When an O vacancy with added F near the interface of amorphous HfO2 on monolayer MoS2 (1.1 Å from interface 1 on the amorphous HfO2 side) is calculated with r2SCAN+rVV10 (remark: one site in one model; the defect moves or rebonds away from this site; a lower structure may be missing; not checked against measurements), the binding energy (positive if bound) relative to interstitial F 5.1 Å into the amorphous HfO2 (Fermi level at the VBM of monolayer MoS2) is 1.84 eV, the binding energy (positive if bound) relative to interstitial F 5.1 Å into the amorphous HfO2 (Fermi level at mid-gap of monolayer MoS2) is 1.84 eV and the binding energy (positive if bound) relative to interstitial F 5.1 Å into the amorphous HfO2 (Fermi level at the CBM of monolayer MoS2) is 1.84 eV.